DFT results

Formula & Space group & Case & Theory & Result \\
\hline
Hf2TiSe6 & R-3 & - & LDA & density of states within about 0.2 eV of the Fermi level 0.213 states/eV per atom \\
antiperovskite Sc3InN & Pm-3m & -3% [111] uniaxial strain & mBEEF & density of states within about 0.2 eV of the Fermi level 0.481 states/eV per atom; energy relative to the unstrained cell 11.29 meV/atom; uniaxial stress, positive in tension -6.375 GPa \\
AgGaTe2 & R3m & on the lattice of AgInTe2 & HSE06 & density of states within about 0.2 eV of the Fermi level 0.143 states/eV per atom \\
TaIrGe & P-6m2 & on the lattice of HfIrGe & mBEEF & density of states within about 0.2 eV of the Fermi level 0.245 states/eV per atom; mean Fermi velocity 4.252 10⁵ m/s \\
Ir2Rh2Cu & Cm & - & SG4 & density of states within about 0.2 eV of the Fermi level 0.976 states/eV per atom \\
ZrMoRu & I4mm & constrained to the ZrTaRu lattice & LDA & density of states within about 0.2 eV of the Fermi level 1.459 states/eV per atom; mean Fermi velocity 2.539 10⁵ m/s \\
CaTiSb2 & R3m & - & GGA-PBEsol & density of states within about 0.2 eV of the Fermi level 0.446 states/eV per atom; mean Fermi velocity 3.950 10⁵ m/s \\
Sn2TaSe4Te2 & C2/m & -0.5% (001) biaxial strain & LDA & density of states within about 0.2 eV of the Fermi level 0.428 states/eV per atom; energy relative to the unstrained cell 0.236 meV/atom; mean in-plane stress, positive in tension -0.306 GPa \\
ordered Zr0.5Ti0.5N & Pmmn & - & v2-sregTM & density of states within about 0.2 eV of the Fermi level 0.388 states/eV per atom \\
Ta5W2 & R-3m & - & vdW-DF-cx & density of states within about 0.2 eV of the Fermi level 0.981 states/eV per atom \\
Pt5Ga & Cmmm & - & r²SCAN & density of states within about 0.2 eV of the Fermi level 0.813 states/eV per atom \\
Pd3Ag & Pmm2 & - & r²SCAN & density of states within about 0.2 eV of the Fermi level 1.292 states/eV per atom; mean Fermi velocity 2.656 10⁵ m/s \\
Ni5Ag & P4/mmm & constrained to the Ni5Cu lattice & r²SCAN & density of states within about 0.2 eV of the Fermi level 1.064 states/eV per atom; spin polarisation near the Fermi level -75.40 %; largest spin moment on one atom 0.775 μB \\
ordered HgSi0.25Ge0.75 & R3m & - & MS0 & density of states within about 0.2 eV of the Fermi level 0.426 states/eV per atom \\
CaZnSn & P63mc & P = 0.5 GPa & LDA & density of states within about 0.2 eV of the Fermi level 0.109 states/eV per atom \\
V2AsC MAX phase & - & - & HSE06 & density of states within about 0.2 eV of the Fermi level 0.367 states/eV per atom \\